Simulation summary

At the r²SCAN level, Ti5MnIr4 (P4/mmm) shows a mean Bader charge (Ti) of 1.47 e, a mean Bader charge (Mn) of -1.09 e and a mean Bader charge (Ir) of -1.57 e.